r²SCAN run on PdSn (P63/mmc) finished: net magnetization = 0.00 Bohr magnetons per atom
r²SCAN run on Sr4TaP (P-3m1) (remark: the magnetic order is undecided) finished: net magnetization = 0.11 Bohr magnetons per atom